Calculated properties

| formula | symmetry | system | theory | result | measured |
|---|---|---|---|---|---|
| wurtzite HgSe | P6_3mc | lattice fixed to that of CdSe | HSEsol | computed band gap 0.0 eV | unstrained HgSe (F-43m): band gap 0.0 eV (zero-gap material) |
| Au1 Bi2 Mn2 Ni1 | R3m | - | DFT-PBE | magnetic moment 1.5 μ_B/atom | - |
| Cd1 Mn1 O6 Ti2 | R3 | - | DFT-PBE | electron band mass 2.19 m0 | - |
| BaSb2 | C2/m | - | DFT-PBE | shortest Ba–X distance (X any atom) 3.699 angstrom | - |